DFT results

BEEF-vdW on rev-vdW-DF2 geometries gives an ordered monolayer of the silanetriol C8H20O3Si (O-H* + R-Si(OH)3 → O-Si(OH)2R* + H2O, R = octyl) on hydroxylated monoclinic-phase ZrO2 (-111), bridging OH density 4.5 per nm² (remark: not checked against measurements; the silanes aren't cross-linked; a small difference, which magnifies errors; at one density or more, includes a rearrangement of the surface; at one density or more, protons moved, so the layer isn't quite the equation's product) an incremental reaction energy per added molecule (2.25 → 4.51 nm⁻², negative if exothermic) of -0.5 eV.

rev-vdW-DF2 predicts that an ordered monolayer of the carboxylic acid C3H6O2 (R-COOH → RCOO* + ½ H2, R = ethyl) on clean platinum (111) surface (remark: not checked against measurements; a small difference, which magnifies errors) has an incremental reaction energy per added molecule (3.75 → 4.28 nm⁻², negative if exothermic) of -0.7 eV and an incremental reaction energy per added molecule (4.28 → 5.00 nm⁻², negative if exothermic) of -0.5 eV.

optB88-vdW on rev-vdW-DF2 geometries predicts that an ordered monolayer of the silanetriol C12H28O3Si (O-H* + R-Si(OH)3 → O-Si(OH)2R* + H2O, R = dodecyl) on hydroxylated rutile SnO2(110), with 4.7 terminal OH and 4.7 bridging OH per nm² (remark: not checked against measurements; sensitive to the slab's thickness; the silanes aren't cross-linked; a small difference, which magnifies errors; at one density or more, includes a rearrangement of the surface) has an incremental reaction energy per added molecule (3.11 → 4.66 nm⁻², negative if exothermic) of -1.1 eV.

rev-vdW-DF2 predicts that an ordered monolayer of the carboxylic acid C7H6O2 (R-COOH → RCOO* + H*, R = phenyl, H* on a surface anion) on pristine (110) face of RuO2 (remark: not checked against measurements; r2SCAN+rVV10's magnetism here may be an artefact; a small difference, which magnifies errors; at one density or more, not every molecule is bonded to the surface; at one density or more, protons moved, so the layer isn't quite the equation's product; at one density or more, without spin, though the layer may be magnetic) has an incremental reaction energy per added molecule (3.40 → 5.10 nm⁻², negative if exothermic) of -1.2 eV.